Simulation summary

(11-20) hexagonal Zr2PtPdGa2 surface (P-6m2), 11.2 Å thick film; HSE06 hybrid DFT; electronic DOS in a window of about ±0.2 eV centered on the Fermi energy: 0.575 states/eV per atom
MgPtPdGe (F-43m), (110) surface, 6.6 Å film; r2SCAN meta-GGA (remark: doubtful); electronic DOS in a window of about ±0.2 eV centered on the Fermi energy: 0.480 states/eV per atom